Calculated properties

short-circuited Ir(111)/Hf0.5Zr0.5O2(111)/Ir(111) capacitor with the film in the ferroelectric Pca2_1 phase, 6 cation planes thick, ordered alloy, fcc Ir strained to fit the film, abrupt single-domain model, polarization counted from cubic fluorite, with 1 O removed for each outermost cation at its top interface, polarized toward the top interface / TASK on r2SCAN+rVV10 geometries (remark: the same calculation in HSE06 missed its lab check) / electron barrier (interface that the polarization points away from) 2.38 eV / electron barrier (interface that the polarization points toward) 1.57 eV / hole barrier (interface that the polarization points away from) 2.90 eV / hole barrier (interface that the polarization points toward) 3.71 eV
a shorted capacitor of polar (Pca21) Hf0.5Zr0.5O2 (111) between Pt(111) electrodes, 6 cation planes thick, ordered alloy, fcc Pt strained to fit the film, abrupt single-domain model, polarization counted from cubic fluorite, with 1/2 H added for each outermost cation at its top interface, polarized away from the top interface / LDA on r2SCAN+rVV10 geometries (remark: the same calculation in HSE06 missed its lab check) / electron barrier (interface that the polarization points away from) 1.75 eV / electron barrier (interface that the polarization points toward) 1.98 eV / hole barrier (interface that the polarization points away from) 2.20 eV / hole barrier (interface that the polarization points toward) 1.97 eV